Calculated properties

compound  symmetry  system  theory  remark  result  experiment
YVO4  I41/amd  -1% biaxial strain in the (100) plane  HSE06 hybrid DFT  -  lattice parameter c 6.207 Å; density 4.320 g/cm3; ⟨d_NN⟩ 1.791 Å; smallest first-neighbour distance of vanadium 1.693 Å; maximum distance from V to its first-shell neighbors 1.695 Å; relative change in the (100) interplanar spacing 0.553 %  unstrained YVO4 (I41/amd): density = 4.22 g/cm³ (298 K); unstrained YVO4 (zircon type, I41/amd): a = 7.123, c = 6.292 Å
boron iodide  P63/m  -  HSE06+D3  doubtful: two programs disagree under rev-vdW-DF2  lattice parameter c 7.701 Å  a = 7, c = 7.46 Å (hexagonal, powder, Debye-Scherrer X-ray diffraction)